DFT results

| Formula | Case | Method | Remark | Initial-state chemical shift of the O 1s binding energy from its mean in the defect-free film [eV] | Change in the atom's initial-state O 1s binding energy on introducing the defect [eV] |
|---|---|---|---|---|---|
| low-density a-InGaZnO4 model with ρ = 5.24 g·cm⁻³ | O atom (bonded to 3 Zn; 2.93 Å from the defect) at an O vacancy (charge 0; the missing O was bonded to 1 In and 2 Zn; nearest metals Zn at 1.6 Å, In at 1.8 Å, Zn at 2.1 Å, Zn at 3.8 Å and In at 4.0 Å) | r2SCAN | not checked against measurements; a learned potential made the glass; with the core hole its sign may differ | -0.59 | 0.08 |